Simulation summary

B3LYP-D4/C-PCM with no outer waters run on aqueous-phase [Pb(C₂H₃O₂)₂(H₂O)], roughly square pyramidal, singlet, ligand bound by 4 carboxyl O; ligand, in any protonation state: acetate finished: largest harmonic wavenumber = 3831 cm^-1
r2SCAN+rVV10 run on bare buckled-dimer Ge(100), p(2×2) cell, following sulfur adsorption to 0.8 × 10¹⁴ cm⁻², removal of one surface atom as Ge(g), 1.28 nm² surface cell (remark: not checked against measurements; an upper bound) finished: ΔE_removal at the most favorable site found, with any ligands drawn from the surface = 4.02 eV
rev-vdW-DF2 run on reaction Ru(C2H5)Cp(CO)2* + O* → Ru(cyclo[CCHCHCHCH])(C2H5)(CO)2* + OH* on Ru(10-11) finished: zero-point vibrational energy correction to the forward reaction barrier = -0.16 eV
r²SCAN run on trigonal Ta₂C [No. 164], Rh impurity, Δμi ≤ 0 and vacancy E_f ≥ 0 as the only bounds on the rich limits, no limits from other compounds (remark: this method missed its lab check) finished: Q (V_Ta mechanism, equilibrium, Ta-rich, from the most stable site) = 8.02 eV, equilibrium activation energy Q for diffusion via Ta vacancies in the C-rich limit, measured from its lowest-energy site = 6.93 eV
r2SCAN+rVV10 run on amorphous InGaZnO4 with 6.9 OH per nm², loss peak (mostly the antisymmetric C-H stretch of CH3 bonded to Ga) in the infrared difference spectrum (after less before, reacting groups only, field normal to the surface, 20 cm-1 line width) of the step O-GaMe2* + H2O → O-GaMe(OH)* + CH4 (earlier: GaMe3 binds at O-H and loses Me as CH4), 1.2 nm² cell (remark: not checked against measurements; one small patch, and a learned potential made the glass; the product may have lower forms) finished: lost infrared intensity, normalised to one cell and quoted for a single line of matching height = 15 km/mol
rev-vdW-DF2 run on subsurface interstitial F under the Si-terminated NiSi2(111) surface, the most weakly bound atom of an adsorbed layer of 5.9 F atoms/nm² (3 per cell), with the others left on the surface, most stable site up to 2.58 Å deep finished: greatest distance moved by a host atom under the combined influence of the cell's F atoms = 0.91 Å, total host strain energy E_strain from all F atoms in the cell = 2.28 eV
PBE0-D3(BJ)//ωB97X-D3(BJ) run on the gas-phase ion-pair formation e⁻ + V(NMe2)2 → V(NMe2)⁻ + NMe2⁺ (rearranged) + e⁻ (remark: not checked against measurements) finished: thermochemical threshold Eth(0 K) = 8.52 eV
r2SCAN ΔSCF on HSE06 geometries run on Al₂O₃-on-SiO₂ dielectric stack on the (001) surface of silicon, O atom (bonded to 2 Si at 1.62 to 1.64 Å with an angle of 157°; 1.6 Å from the defect's centre; 0.1 Å into the Si from the Si/SiO2 interface at the channel's upper face) at a Si dangling bond (backed by two Si and one O) (charge 0; spin moment 1 μB; 0.6 Å into the Si from the Si/SiO2 interface at the channel's upper face) in a stack (remark: atoms' shifts narrowly missed their lab check; one small model of the interface; the mean of any spin-split line; includes this model's interface dipole) finished: O 1s core-level shift (CLS) referenced to the mean binding energy within the a-SiO₂ on the channel's upper side in the absence of the defect = -1.41 eV
r2SCAN ΔSCF on r2SCAN+rVV10 geometries run on amorphous Al2O3 with 7.2 OH per nm², surface O atom (bonded to H and Al, and to Hf of the adsorbate; level with the adsorbate-free surface's top heavy atom) beside intact adsorbed Hf(OtBu)4, coverage 0.45 per nm² (remark: its lab check passed, but had no case like this; one small patch, and a learned potential made the glass; the surface is metastable, as it has a lower form; partly dissociated, with a bond stretched by over 18%; a bond of the surface opens) finished: O 1s binding energy (referenced to the vacuum level of the adsorbate-free surface, calibrated to one measured line) = 537.14 eV, O 1s core-level shift with respect to the substrate line = 1.11 eV, O 1s initial-state shift vs. the substrate line = 0.54 eV, core-hole screening contribution to the O 1s BE shift relative to the substrate signal = 0.57 eV
LAK on r2SCAN geometries run on amorphous oxide of In and Zn in the atomic ratio 5:1, O atom (bonded to 4 In; 2.10 Å from the defect) at an O vacancy (charge +2; the missing O was bonded to 4 In; nearest metals In at 2.3 Å, In at 2.7 Å, In at 2.7 Å, In at 2.8 Å and In at 3.4 Å) (remark: such values missed their lab check; a learned potential made the glass) finished: C_Q(¹⁷O) = 2.31 MHz
r²SCAN run on RuTi [Pm-3m], Pd on Ru's site, rich limits set by the pure elements or spontaneous vacancies, ignoring other compounds (remark: not checked against measurements) finished: Pd impurity formation energy in the Ru-rich limit, referenced to bulk Pd = 0.99 eV, Pd impurity formation energy in the Ti-rich limit, referenced to bulk Pd = -0.71 eV
r²SCAN run on amorphous In-Ga-Zn oxide (In:Ga:Zn = 2:1:1), O atom (bonded to 3 In and 1 Ga; 2.69 Å from the defect) at an O vacancy with one H 2.3 Å away (charge -1; as H on metal; the missing O was bonded to 1 In and 2 Ga; the metals nearest to the vacant site are Ga at 1.7 Å, In at 1.7 Å, Ga at 2.2 Å, Zn at 3.2 Å and In at 3.2 Å) (remark: such values missed their lab check; a learned potential made the glass; it may ionize in a larger cell; metals trap two of the electrons, and in HSE06 such forms are almost never as stable as charge +1) finished: C_Q(¹⁷O) = 3.44 MHz, EFG asymmetry parameter η = 0.77